Formula  Symmetry  Case  Method  Result
tetragonal SiGe₂C  P4̄m2, #115  uniaxial ε_[100] = +1.5%, ε⊥ = 0  SCAN  DOS within ~0.2 eV of EF 0.054 states/eV per atom
orthorhombic TaW₂  Fmmm, #69  +2.4% [001] uniaxial strain  PW91  DOS within ~0.2 eV of EF 0.445 states/eV per atom; ⟨vF⟩ 7.945 10⁵ m/s
trigonal TaWMoN₃  P3m1, #156  +1% (0001) biaxial strain  r2SCAN meta-GGA  DOS within ~0.2 eV of EF 0.472 states/eV per atom
RuCoGeSi  Pmn21  -  vdW-DF-cx  DOS within ~0.2 eV of EF 0.609 states/eV per atom; spin polarization near the Fermi level -10.28 %; maximum local spin moment 0.406 μ_B